We ran HSE06 on a Cr atom occupying an Al lattice site in ordered Ga0.75Al0.25P [P-43m] (ordered phase of the alloy) and found that its nearest-neighbor Cr-P distance (charge state +1) is 2.33 angstrom, its Cr displacement from the ideal lattice site, charge state +1 is 0.01 angstrom, its nearest-neighbor Cr-P distance (charge state 0) is 2.36 angstrom, its Cr displacement from the ideal lattice site, charge state 0 is 0.12 angstrom, its nearest-neighbor Cr-P distance (charge state -1) is 2.40 angstrom and its Cr displacement from the ideal lattice site, charge state -1 is 0.00 angstrom.